Calculated properties

AM05 predicts that tetragonal Al3MgBa (I-4m2, no. 119) has a formation energy from the elements of -0.2 eV per atom.
PBEsol+DMFT gives Mn3N (P-6m2) a largest local d moment surviving at long times in the paramagnet of 0.297 μB, a maximum instantaneous local moment of a d shell of 2.111 μB and a quasiparticle mass enhancement 1/Z of 1.456.